First-principles data

Crystal & Case & Method & Remark & Nickel solute magnetic moment [μB] \\
\hline
Ni at the Σ11 (113)[1-10] symmetric tilt grain boundary in fcc Rh & substituting for Rh, 8.35 solute atoms per nm² & DFT-LDA & the functionals differ on the solute's moment & 0.00 \\